Compound	Functional	Result
Cu/Ir(111)	VASP (RPBE)	d-band centroid -2.10 eV; energy of the most favorable exchange with the second layer 0.69 eV; OH scaling-relation residual -0.41 eV; oxygen reduction overpotential 1.63 V
Cu/Pt(111)	VASP (RPBE)	d-band centroid -1.81 eV; energy of the most favorable exchange with the second layer -0.65 eV; OH scaling-relation residual -0.54 eV; oxygen reduction overpotential 1.81 V
Re(0001) with an overlayer of ruthenium, held at +1.5% strain and 180 °C	VASP (RPBE)	d-band centroid -1.19 eV; energy of the most favorable exchange with the second layer 0.45 eV; CO adsorption energy E_ads -1.61 eV; θ(CO) 0.50 ML
−0.5% strained Pd3Pt/Ag/Pd(111) surface at 0 °C	our DFT code (PBE)	d-band centroid -1.73 eV; energy of the most favorable exchange with the second layer 0.21 eV; CO adsorption energy E_ads -1.82 eV; θ(CO) 0.50 ML
−1.8% strained Rh(111) at 285 °C	our DFT code (PBE)	d-band centroid -2.04 eV; energy of the most favorable exchange with the second layer 0.00 eV; CO adsorption energy E_ads -1.79 eV; C–O stretching frequency of atop CO 2034 cm⁻¹; θ(CO) 0.54 ML
layer of Rh3Ag on the (111) face of rhodium (strain +2%, temperature 200 °C)	our DFT code (PBE)	d-band centroid -1.74 eV; energy of the most favorable exchange with the second layer 0.76 eV; C–O stretching frequency of atop CO 2013 cm⁻¹; desorption T 593 K; θ(CO) 0.50 ML
+1.4% strained Pd3Rh/Rh/Ir(111) surface at 50 °C	our DFT code (PBE)	d-band centroid -2.17 eV; energy of the most favorable exchange with the second layer 0.49 eV; CO adsorption energy E_ads -1.95 eV; ν_M–CO (atop) 497 cm⁻¹; C–O stretching frequency of atop CO 2019 cm⁻¹
−1% strained Cu3Rh/Rh(111) surface	RPBE	d-band centroid -2.07 eV; energy of the most favorable exchange with the second layer 0.38 eV
Pd3Cu/Pt(111)	VASP (RPBE)	d-band centroid -1.60 eV; energy of the most favorable exchange with the second layer -0.32 eV; OH scaling-relation residual -0.09 eV; oxygen reduction overpotential 1.06 V
Pd3Au layer on the (111) face of palladium held at 200 °C	our DFT code (PBE)	d-band centroid -1.80 eV; energy of the most favorable exchange with the second layer 0.38 eV; ν_M–CO (atop) 448 cm⁻¹; desorption T 564 K
layer of Pt3Sn on the (111) face of platinum (strain −2%, temperature 160 °C)	our DFT code (PBE)	d-band centroid -2.41 eV; energy of the most favorable exchange with the second layer 0.46 eV; CO adsorption energy E_ads -1.53 eV; ν_M–CO (atop) 496 cm⁻¹
+2% strained Pt3Sn/Re/Pt(111) surface at 50 °C	our DFT code (PBE)	d-band centroid -2.89 eV; energy of the most favorable exchange with the second layer 0.49 eV; CO adsorption energy E_ads -1.19 eV; ν_M–CO (atop) 437 cm⁻¹; C–O stretching frequency of atop CO 2047 cm⁻¹
−2% strained Ir(111) at 300 °C	RPBE	d-band centroid -2.32 eV; energy of the most favorable exchange with the second layer 0.00 eV
Rh/Ir(111) at +1.5% strain, 120 °C	RPBE	d-band centroid -1.72 eV; energy of the most favorable exchange with the second layer 0.12 eV; CO adsorption energy E_ads -1.63 eV
layer of Pt3Ga on the (0001) face of rhenium (strain +0.5%, temperature 400 °C)	our DFT code (PBE)	d-band centroid -2.71 eV; energy of the most favorable exchange with the second layer 1.09 eV; CO adsorption energy E_ads -1.27 eV; ν_M–CO (atop) 439 cm⁻¹; C–O stretching frequency of atop CO 2053 cm⁻¹
Rh3Cu layer on the (111) face of rhodium held at 170 °C	RPBE	d-band centroid -1.66 eV; energy of the most favorable exchange with the second layer 0.30 eV
Pt-covered Ru(0001)	our DFT code (PBE)	d-band centroid -2.70 eV; energy of the most favorable exchange with the second layer 0.61 eV; OH scaling-relation residual 0.04 eV; oxygen reduction overpotential 0.691 V
−1% strained Pt3Co/Pd(111) surface	our DFT code (PBE)	d-band centroid -2.22 eV; energy of the most favorable exchange with the second layer -0.49 eV; OH scaling-relation residual 0.22 eV; oxygen reduction overpotential 0.955 V; overpotential for the hydrogen evolution reaction 0.42 V
Rh3Au on Rh(111)	VASP (RPBE)	d-band centroid -1.67 eV; energy of the most favorable exchange with the second layer 1.01 eV; OH scaling-relation residual 0.11 eV; oxygen reduction overpotential 1.08 V
slab of gold on iridium on palladium (111) subjected to +1.1 percent strain	our DFT code (PBE)	d-band centroid -3.73 eV; energy of the most favorable exchange with the second layer 0.44 eV; oxygen reduction overpotential 0.716 V; U_diss 1.61 V
−1% strained Rh3Ag/Ir(111) surface	RPBE	d-band centroid -1.75 eV; energy of the most favorable exchange with the second layer 0.25 eV; OH scaling-relation residual 0.13 eV
Pd-terminated Pd/Au bilayer supported on Ag(111) at T = 150 °C	our DFT code (PBE)	d-band centroid -1.61 eV; energy of the most favorable exchange with the second layer -0.52 eV; ν_M–CO (atop) 444 cm⁻¹; C–O stretching frequency of atop CO 2053 cm⁻¹
Rh3Ag/Ru(0001) at +1.5% strain, 200 °C	our DFT code (PBE)	d-band centroid -1.81 eV; energy of the most favorable exchange with the second layer 0.67 eV; C–O stretching frequency of atop CO 2010 cm⁻¹; desorption T 531 K; θ(CO) 0.50 ML
palladium on the (0001) face of ruthenium at 200 °C	our DFT code (PBE)	d-band centroid -2.34 eV; energy of the most favorable exchange with the second layer 1.00 eV; ν_M–CO (atop) 440 cm⁻¹; desorption T 435 K